Simulation summary

Cd<sub>3</sub>ZnS<sub>3</sub>Te(010) slab (Cm, No. 8), d<sub>slab</sub> = 6.2 Å by r2SCAN => specific surface energy 0.32 J/m2
W4S7Te (Pm), I substituting for S (site 6 of 7), 1 in 28 by HSE06+D3(BJ) (remark: doubtful: the k-mesh, or the interpolation on it, may be too coarse) => calculated largest eigenvalue gap in the neighborhood of the Fermi level 0.935 eV
BiTeS(010) slab (C2/m, No. 12), d<sub>slab</sub> = 4.3 Å by HSE06 => calculated min. direct gap 0.851 eV
B<sub>5</sub>N<sub>4</sub>P (I-4m2, No. 119) by SG4 => cell volume per atom 6.8 Å³ per atom
CuZnBi (Cmcm, No. 63), two-dimensional structure, 2-layer slab by vdW-DF2 (remark: doubtful) => E<sub>vac</sub> − E<sub>F</sub> 4.36 eV
Sc<sub>2</sub>AsSb (P6<sub>3</sub>/mmc, No. 194), neutral lithium at an interstitial site, 32-atom supercell, referenced to the pure elements by PET-MAD-S 1.6 (machine-learned potential) => formation enthalpy -0.43 eV
Ba5AgZn4 (P4/mmm), (101) surface, 11.8 Å film by r2SCAN => mean nearest-neighbor separation 3.288 angstrom, slab thickness between the outermost nuclei 11.00 angstrom, closest atom–atom distance 2.601 angstrom
CoNi<sub>2</sub>Au<sub>6</sub>Ga<sub>6</sub> (R3, No. 146) by PBEsol => ΔH<sub>f</sub> -0.14 eV/atom
V<sub>2</sub>CoPd(110) slab (P4/mmm, No. 123), d<sub>slab</sub> = 7.4 Å by LDA => E<sub>vac</sub> − E<sub>F</sub> 4.63 eV
Mg<sub>2</sub>SeTe(11-20) slab (R3m, No. 160), d<sub>slab</sub> = 15.3 Å by HSE06 => ionisation energy 6.24 eV
Na<sub>2</sub>TlBiI<sub>6</sub> (R3, No. 146), neutral vacancy on the iodine sublattice (site 2 of 2), 30 atoms/cell by HSE06 => calculated largest eigenvalue gap in the neighborhood of the Fermi level 1.524 eV, calculated energy gap between occupied and unoccupied states 1.524 eV, total magnetic moment per cell 1 Bohr magnetons, maximum local spin moment 0.477 Bohr magnetons
Sn3PtS7Te (R3m), neutral S vacancy (site 2 of 3), 24-atom cell, from the pure elements by PBEsol => formation enthalpy 1.42 eV